DFT results

| Crystal | Symmetry | Case | Method | Remark | Result | observed |
|---|---|---|---|---|---|---|
| Ga4SbAs3 | P-43m | - | GGA-PBE | - | shear modulus (Hill average) 35.48 GPa; Young's modulus (Hill average) 87.61 GPa; energy of mixing from GaSb and GaAs in the F-43m structure 24.57 meV/atom | - |
| α-cristobalite-like carbon dioxide | - | (100) slab, 8.0 Å thick film | GGA-PBE | doubtful: it includes the strain energy of another functional's geometry | surface energy 0.24 J/m2 | - |
| YInSc8Ga2N12 | C2/m | - | r2SCAN+D3(BJ)-ATM+SOC | doubtful: it includes the strain energy of another functional's geometry | energy of mixing from YSc4GaN6 and InSc4GaN6 in the Cmmm structure -7.475 meV/atom | - |
| AlIn3BP5 | Cm | - | r2SCAN meta-GGA | doubtful: the cell and its end members may not have kept one structure | energy of mixing from In4BP5 and Al4BP5 in the Cm structure 5.427 meV/atom | - |
| LiMgPdHg | F-43m | - | PET-OMat-S (machine-learned potential) | without LO-TO splitting | top optical phonon 322 cm-1 | - |
| CaPbHfTiO6 | Pm | - | GGA-PBEsol | - | static permittivity 63.8 | - |
| ZrTiGe2O8 | Immm | - | revPBE | doubtful: it includes the strain energy of another functional's geometry | energy of mixing from TiGeO4 and ZrGeO4 in the Cmmm structure 3.792 meV/atom | - |
| WMo | Cmmm | (010) slab, 8.9 Å thick film | GGA-PBEsol | - | mean distance to the nearest neighbour 2.658 Å; distance between the film's outermost nuclei 6.526 Å; shortest distance between two atoms 2.654 Å | - |
| 4H-germanium | P6_3/mmc | neutral interstitial Li, 32-atom cell, chemical potentials of the pure elements | r2SCAN meta-GGA | doubtful | defect formation energy 0.10 eV | - |
| Ti3WCN | Imm2 | - | GGA-PBE | - | energy of formation -0.82 eV/atom | - |
| antimony(III) selenide | Pnma | - | HSE06@PBE | - | calculated band gap 1.19 eV | band gap = 1.15 eV |
| TaNbO5 | P2/m | - | HSE06 hybrid DFT | - | calculated band gap 4.08 eV | - |